Simulation summary

Formula, Space group, Case, Theory, Remark, Result
4H-CSi, P63mc, "substitutional Co impurity at the Si site, 4H polytype, hexagonal (h) Si site, charge +1, no free-carrier scattering, 1e20 defects/cm³", HSE06 (partly with r²SCAN force constants) + T-matrix and Boltzmann transport, "the same calculation in r2SCAN missed its lab check on dopants that give free carriers; the defect's scattering is probably a little low; from a small supercell, whose images affect the defect strongly", mean phonon scattering rate at 2 THz due solely to defect-induced IFC changes 0.047 ns⁻¹; mean phonon scattering rate at 3 THz due solely to defect-induced IFC changes 0.23 ns⁻¹; mean phonon scattering rate at 4 THz due solely to defect-induced IFC changes 0.71 ns⁻¹; mean phonon scattering rate at 6 THz due solely to defect-induced IFC changes 3.5 ns⁻¹; mean phonon scattering rate at 8 THz due solely to defect-induced IFC changes 21 ns⁻¹; mean phonon scattering rate at 12 THz due solely to defect-induced IFC changes 46 ns⁻¹
diamond (C), -, "Li interstitial, charge -1, no free-carrier scattering, 1e20 defects/cm³", PBEsol (partly with r²SCAN force constants) + T-matrix and Boltzmann transport, "the same calculation in r2SCAN missed its lab check on dopants that give free carriers; from a small supercell, whose images affect the defect strongly", mean phonon scattering rate at 4 THz due solely to defect-induced IFC changes 0.24 ns⁻¹; mean phonon scattering rate at 6 THz due solely to defect-induced IFC changes 1.3 ns⁻¹; mean phonon scattering rate at 8 THz due solely to defect-induced IFC changes 4.8 ns⁻¹; mean phonon scattering rate at 12 THz due solely to defect-induced IFC changes 37 ns⁻¹; mean phonon scattering rate at 16 THz due solely to defect-induced IFC changes 110 ns⁻¹; mean phonon scattering rate at 24 THz due solely to defect-induced IFC changes 120 ns⁻¹
w-AlN, -, "Mo interstitial, neutral, 1e20 defects/cm³", r²SCAN + T-matrix and Boltzmann transport, this method missed its lab check, mean phonon scattering rate at 2 THz due solely to defect-induced IFC changes 0.21 ns⁻¹; mean phonon scattering rate at 3 THz due solely to defect-induced IFC changes 1.1 ns⁻¹; mean phonon scattering rate at 4 THz due solely to defect-induced IFC changes 3.9 ns⁻¹; mean phonon scattering rate at 6 THz due solely to defect-induced IFC changes 56 ns⁻¹; mean phonon scattering rate at 8 THz due solely to defect-induced IFC changes 150 ns⁻¹; mean phonon scattering rate at 12 THz due solely to defect-induced IFC changes 230 ns⁻¹